## bare Cu(111) following nitrogen adsorption, 6.1 × 10¹⁴ cm⁻² N added, periodic surface cell, 0.66 nm² in area
r²SCAN+rVV10 results
remark: a rebuilt layer, which a real surface needn't reach; from a provisional projection
mean N-Cu ICOHP for added N bonded to 5 Cu: -2.53 eV
ICOBI bond index of the N–Cu bonds, averaged over added N with Cu coordination number 5: 0.32